gallium dopant replacing silicon at site 2 of atomic plane 2 (coordinated by 4 Si) at the interface between silicon and amorphous Ti0.33Si0.67, sample 4 / r2SCAN (VASP, unrelaxed, k points: 4) / segregation energy from the bulk -0.43 eV / shift of the electron barrier 0.501 eV
a-Ti0.50Si0.50/Si contact sample #17 with Si-site B in the film (site #10, neighbors 6 × Ti, 1 × Si) / r2SCAN (our DFT code, on VASP's structure, k points: 4) / segregation energy from the bulk -0.66 eV / shift of the electron barrier 0.027 eV